[r²SCAN with HSE06 band edges] scheelite-type WCaO4, Nb-for-W substitution, in the growth environment that most promotes this defect (remark: further charges may be stable): formation energy with Fermi level at valence band top (charge 0) = 1.68 eV, formation energy with Fermi level at valence band top (charge -1) = 3.16 eV
[r2SCAN] Ba2AuZn7 (space group P-4m2), 197Au Mössbauer spectrum: quadrupole splitting (Au) = 1.84 mm/s, field gradient Vzz (Au) = 17.4 ×10²¹ V/m², field gradient's asymmetry (Au) = 0.00
[r²SCAN shifted to the HSE06 gap] RhCuSr3O6 (space group C2/c, no. 15): direct absorption at 589 nm = 7.6 per μm
[r2SCAN] Zn3LaSr (space group Cmcm, no. 63): energy above hull = 59 meV/atom, cohesive energy = 2.29 eV/atom, states at Fermi level = 0.77 per eV per atom, unenhanced Sommerfeld coefficient = 9.05 mJ/(mol K²), density = 5.43 g/cm³
[r²SCAN+rVV10] cubic Ba2MgWO6(110) on cubic Y3Al5O12(110): work of separation = 1.25 J/m², interface dipole = -0.36 eV
[r2SCAN] SnGa3In6 (space group R32, no. 155): energy above hull = 83 meV/atom
[HSE06] WVCa2O6 (space group I4/m, no. 87): sizes of the largest moments within atomic spheres (V) = 1.47 μB, sizes of the largest moments within atomic spheres (W) = 0.39 μB
[r²SCAN+U] MgCoPdO4 (space group Imma): rms displacement along one axis at 298 K (Mg) = 0.075 Å, rms displacement along one axis at 298 K (Co) = 0.072 Å, rms displacement along one axis at 298 K (Pd) = 0.056 Å, rms displacement along one axis at 298 K (O) = 0.076 Å
[r2SCAN] CsCl-type MgLa: magnetic moment = 0.00 μB/atom
[r2SCAN] AuPt2S4 (space group P2/m, no. 10): field gradient Vzz (Au) = -23.8 ×10²¹ V/m², field gradient's asymmetry (Au) = 0.80, quadrupole coupling size (Au) = 315 MHz, highest NQR line (Au) = 174 MHz
[HSE06+SOC] BiSrSbO6 (space group P-31c, no. 163), mobile holes (h⁺) (remark: The holes are so heavy that they may hop rather than move in bands, which the calculation assumes): highest power factor over relaxation time (300 K) = 11 ×10¹⁰ W/(m K² s), highest power factor over relaxation time (600 K) = 13 ×10¹⁰ W/(m K² s), highest power factor over relaxation time (900 K) = 12 ×10¹⁰ W/(m K² s)
[HSE06] θ-Al2O3, O vacancy adjacent to an O vacancy: transition level above valence band (+2/0) = 3.42 eV, transition level below conduction band (+2/0) = 3.15 eV, transition level above valence band (0/-1) = 6.37 eV, transition level below conduction band (0/-1) = 0.20 eV
[r²SCAN+SOC] NiLa2N3 (space group Immm, no. 71): magnetic anisotropy constant = 0.11 MJ/m³, magnetic anisotropy energy = 0.063 meV per magnetic atom
[r2SCAN] In3Au4Ba (space group P4/mmm, no. 123), 197Au nuclear gamma resonance (NGR) spectrum: quadrupole splitting (Au) = 0.56 mm/s, field gradient Vzz (Au) = 4.76 ×10²¹ V/m², field gradient's asymmetry (Au) = 0.81
[r²SCAN with HSE06 band edges] Os2Mg4LiH13 (space group P63/mmc, no. 194), Os self-interstitial (remark: further charges may be stable): transition level above valence band (-2/-4) = 3.40 eV, transition level below conduction band (-2/-4) = 1.19 eV
[HSE06] Ba3NiO4 (space group R-3): sizes of the largest moments within atomic spheres (Ni) = 1.50 μB, sizes of the largest moments within atomic spheres (O) = 0.13 μB
[DD-RSH-CAM] Zn2Cu2Ca3As4 (space group P-3m1, no. 164), vanadium-for-Zn substitution: transition level above valence band (0/-1) = 0.71 eV, transition level below conduction band (0/-1) = 0.06 eV
[r2SCAN] Co9MgY2 (space group R3m, no. 160): resistivity times mean free path along worst axis = 21.7 ×10⁻¹⁶ Ω m², spin polarisation of current = 55 %
[r²SCAN with HSE06 band edges] Li5ReO6 (space group C2/m), W on Re's site, in the growth that favours it most: formation energy with Fermi level in mid gap = 0.71 eV
[r2SCAN] CuFeY2C (space group P4/mmm, no. 123): mean spins by Hirshfeld partitioning (Fe) = 2.04 μB
[r²SCAN+rVV10] Zn5Te4Se (space group P3m1): rms displacement along one axis at 0 K (Zn) = 0.050 Å, rms displacement along one axis at 0 K (Te) = 0.040 Å, rms displacement along one axis at 0 K (Se) = 0.043 Å
[HSE06] GaLa3O6 (space group Cmc21, no. 36), Ga self-interstitial (remark: further charges may be stable): transition level above valence band (-2/-3) = 4.68 eV, transition level below conduction band (-2/-3) = 0.80 eV
[r²SCAN+SOC] CsMnInTe3 (space group C2/c): magnetic anisotropy constant = 0.00 MJ/m³, magnetic anisotropy energy = 0.00 meV per magnetic atom
[r2SCAN] Ti2Mn3Si (space group P63/mmc): energy above hull = 21 meV/atom
[r2SCAN] Ga2Mo3VC2 (space group P3m1, no. 156): Curie temperature = 79 K
[r²SCAN+rVV10] La2CaN (space group R-3m, no. 166): field gradient Vzz (Ca) = -1.40 ×10²¹ V/m², field gradient's asymmetry (Ca) = 0.00, quadrupole coupling size (Ca) = 1.38 MHz, highest NQR line (Ca) = 0.296 MHz, field gradient Vzz (La) = 0.04 ×10²¹ V/m², field gradient Vzz (N) = -0.11 ×10²¹ V/m²
[r²SCAN+rVV10] cubic ThN(100) on monoclinic SrAl4O7(001): interface dipole = -1.18 eV
[r2SCAN] GeSiS4 (space group I-4, no. 82): rms displacement at 298 K (Ge, c) = 0.094 Å, rms displacement at 298 K (Ge, perpendicular to c) = 0.096 Å, rms displacement at 298 K (Si, c) = 0.092 Å, rms displacement at 298 K (Si, perpendicular to c) = 0.096 Å, rms displacement at 298 K (S, c) = 0.119 Å, rms displacement at 298 K (S, perpendicular to c) = 0.107 Å
[r2SCAN] SrYCuSe3 (space group Cmcm): hole polaron mass = 1.1 m_e
[r2SCAN] Cu2SrO4 (space group I41/a, no. 88), (110) slab, terminated by a half layer of Cu over O: filled surface states above valence top = 0.69 eV, tensile surface stress averaged over directions = 0.8 N/m
[r²SCAN+rVV10 with HSE06 band edges] orthorhombic ZnSb(010)/tetragonal BaCu2O2(112) heterostructure: valence offset (film less substrate) = 1.58 eV, conduction offset (film less substrate) = -0.43 eV
[r²SCAN with HSE06 band edges] Ca2Hf7O16 (space group R-3), interstitial O: transition level above valence band (+2/+1) = 0.38 eV